First-principles data

Calculations on the (110) surface of MnFePtNi [P4mm] (11.4 Å film) with r2SCAN yield a density of states within about 0.2 eV of the Fermi energy of 0.614 states/eV per atom, a near-E$_{F}$ spin polarization of -44.13 % and a maximum local spin moment of 4.122 μ_B.

With PBE, we obtain for the (11$\bar{2}$0) surface plane of Au-Cu compound AuCu [P$\bar{6}$m2] (thickness t = 7.1 Å) a density of states within about 0.2 eV of the Fermi energy of 0.336 states/eV per atom.

Calculations on HfTiN2 [P4/nmm] with SCAN yield a density of states within about 0.2 eV of the Fermi energy of 0.381 states/eV per atom.

Calculations on rutile vanadium dioxide with PBEsol yield a density of states within about 0.2 eV of the Fermi energy of 0.507 states/eV per atom, a near-E$_{F}$ spin polarization of 82.88 % and a maximum local spin moment of 1.016 μ_B.

Calculations on the Al-Cu compound AlCu [P4/mmm] with r2SCAN yield a density of states within about 0.2 eV of the Fermi energy of 0.350 states/eV per atom.

Calculations on the (110) surface plane of beryllium iron nickel silicide (BeFeNiSi) [F$\bar{4}$3m] (thickness t = 7.6 Å) with PBE (remark: doubtful) yield a density of states within about 0.2 eV of the Fermi energy of 0.690 states/eV per atom.

With PBE, we obtain for the (100) surface plane of strontium ruthenium arsenide (SrRu$_{2}$As$_{2}$) [I4/mmm] (thickness t = 8.3 Å) a density of states within about 0.2 eV of the Fermi energy of 0.833 states/eV per atom.

With BLYP, we obtain for a (111)-oriented film of iridium silicide (IrSi$_{2}$) (thickness ~10 Å, Al replacing the outermost Si atoms) a density of states within about 0.2 eV of the Fermi energy of 0.431 states/eV per atom.